DFT results

## Li6As2O6SeS [R3]
PBEsol results
volume: 14.4 A^3/atom

## CaMg3O4 [Cmmm]
r²SCAN results
volume: 10.5 A^3/atom

## HfAgNiCu [Pmmm]
r²SCAN results
volume: 15.0 A^3/atom

## Rb2CdZnAs2 [P-6m2]
LDA results
volume: 28.4 A^3/atom